First-principles data

Formula & Case & Functional & Remark & Bader charge of Mg (ground state) [e] & Bader charge of Mg (with the core hole, counting its charge) [e] & Adsorbate's gain of Bader electrons with the core hole (which overstates the charge transfer) \\
\hline
hydroxylated α-Al$_2$O$_3$(0001) surface with 15.3 bridging OH groups per nm² & Mg atom (bonded to 3 C, and to 3 O of the surface) of intact adsorbed MgCp2, areal coverage of 0.73 per square nanometer & r2SCAN on r2SCAN+rVV10 geometries & partly dissociated, with a bond stretched by over 18% & 1.66 & 2.07 & 0.16 \\